Simulation summary

BaFeAl3 (space group Pm-3m), Cu substituting for Fe, 1 in 7 / r²SCAN+rVV10 / density of states within about 0.4 eV of the Fermi level 0.370 states/eV per atom
Au3Ag intermetallic (space group No. 194) / WC / calculated band gap 0.00 eV
Hf2MoPd intermetallic (space group No. 123) / DFT (LDA) / density of states within about 0.2 eV of the Fermi level 0.673 states/eV per atom / mean Fermi velocity 4.052 10⁵ m/s
Ga3BNAs3 (010) surface (space group No. 8), film thickness 5.5 Å / PET-OMat-S (machine-learned potential) / surface energy 0.33 J/m2
Cu3AsS4 (space group P-43m), Nb substituting for Cu, 1 in 12 / PET-OMat-S (machine-learned potential) / substitution energy -1.18 eV
InGaTe3 (indium gallium telluride) (space group No. 14), (010)-oriented surface, film thickness 8.1 Å / MS2 / electron affinity 4.22 eV
CoCuSn4 intermetallic (space group No. 166) / DFT (r2SCAN) / lattice constant a 4.440 Å / lattice constant c 21.69 Å / density 8.037 g/cm³ / mean distance to the nearest neighbour 2.672 Å / shortest distance between two atoms 2.632 Å
Mg2RhNiSb2 (magnesium rhodium nickel antimonide) (space group No. 72), (010)-oriented surface, film thickness 6.2 Å / hybrid DFT (HSE06) / calculated band gap 0.00 eV
Sc5Co4Cu intermetallic (space group No. 123), (110)-oriented surface, film thickness 8.7 Å / optB88-vdW (remark: doubtful: it includes the strain energy of another functional's geometry) / surface energy 1.90 J/m2
B2NP (space group No. 31) / DFT (PBEsol) (remark: without LO-TO splitting) / highest zone-center phonon frequency 996 cm-1
KAuTe2 (space group P4/mbm), (100) surface, 12.1 Å film / SCAN+rVV10 / calculated smallest direct gap 1.219 eV
In4GaP4Sb (100) surface (space group No. 44), film thickness 8.4 Å / DFT (r2SCAN) / mean distance to the nearest neighbour 2.512 Å / distance between the film's outermost nuclei 7.661 Å / shortest distance between two atoms 2.339 Å
Mg3Zn3S5Se (space group No. 8), neutral zinc on the magnesium site (next to 4 S), 36-atom host supercell / hybrid DFT (HSE06) / calculated widest gap near the Fermi level 3.527 eV / calculated gap between filled and empty levels 3.527 eV
Ba2CuF6 (space group Cmce), neutral F vacancy (3-fold site), 36-atom cell / DSH / calculated gap between filled and empty levels 3.123 eV / net spin moment of the cell 3 μB / largest spin moment on one atom 0.905 μB
MnAuAg intermetallic (space group No. 107), (100)-oriented surface, film thickness 5.0 Å / hybrid DFT (HSE06) (remark: doubtful: it includes the strain energy of another functional's geometry) / surface energy 1.17 J/m2
CaPdIn4 intermetallic (space group No. 11), neutral vacancy on the indium sublattice (next to 3 Ca, 6 In and 3 Pd), 24-atom host supercell / DFT (r2SCAN) / density of states within about 0.4 eV of the Fermi level 0.411 states/eV per atom